{"compound": "dissociation of adsorbed C2H2 into 2 adsorbed CH on Rh(111) at a C precoverage of 4.0 nm⁻²", "system": "1.01 nm² cell", "method": "harmonic transition-state theory on optB88-vdW//rev-vdW-DF2", "remark": "the same calculation in rev-vdW-DF2 missed its lab check on clean surfaces' barriers; the barrier may be far too high, as the top wasn't joined to the reactant; any barrier to entering the layer is left out; no saddle, as the path falls straight to the products", "log10 γ (reaction probability per gas-phase collision with the surface, no blocking by the layer, 300 °C)": 0.0}
{"compound": "reaction Ru(PhEt)(chd)* → Ru(cyclo[C(CHCH3)CHCHCHCHCH])(chd)* + H* on Ru(0001) precovered with 1.3 PhEt per nm²", "system": "1.59 nm² cell, PhEt: ethylbenzene, chd: 1,3-cyclohexadiene", "method": "harmonic transition-state theory on r²SCAN+rVV10//rev-vdW-DF2", "remark": "the same calculation in rev-vdW-DF2 missed its lab check on clean surfaces' barriers; any barrier to entering the layer is left out; may be too fast, as any rise to the separated fragments isn't counted", "log10 γ (reaction probability per gas-phase collision with the surface, no blocking by the layer, 300 °C)": 0.0}
{"compound": "bond-breaking step Si2H6* → SiH3SiH2* + H* on oxygen-precovered molybdenum (110), 8.0 O nm⁻²", "system": "1.12 nm² cell", "method": "harmonic transition-state theory on r²SCAN+rVV10//rev-vdW-DF2", "remark": "the same calculation in rev-vdW-DF2 missed its lab check on clean surfaces' barriers; the layer rearranges into a higher form than its reference, and a lower one may exist", "log10 γ (reaction probability per gas-phase collision with the surface, no blocking by the layer, 300 °C)": 0.0}